Computed values

| Compound | Space group | System | Theory | C_Q(⁴³Ca) [MHz] | Atomic spin population (Voronoi partitioning) [electrons] |
|---|---|---|---|---|---|
| corundum (Al2O3) | - | complex formed by Ca incorporated on the Al sublattice and Ca incorporated on the Al sublattice, charge -1, spin 1/2, about C1 symmetry, nucleus: Ca with 6 O at 2.05 to 2.40 Å, part of the defect, 2.22 Å from the atom with the most spin | r2SCAN on HSE06 geometries | -5.43 | -0.004 |
| monoclinic HfO2 | P21/c | Ca on Hf's site next to interstitial Cu, charge 0, spin 1/2, about C1 symmetry, nucleus: Ca with 7 O at 2.19 to 2.40 Å and 1 Cu at 2.52 Å, part of the defect, 2.52 Å from the atom with the most spin | PBEsol on HSE06 geometries | 1.30 | -0.003 |